- baddeleyite-type hafnium oxide, Si substituting for Hf, charge -1, spin 1/2, about C1 symmetry: DD-PBE0 on HSE06 geometries total spin population on the Hf atoms 0.04 electrons, total spin population on the O atoms 0.35 electrons, total spin population on the Si atoms 0.61 electrons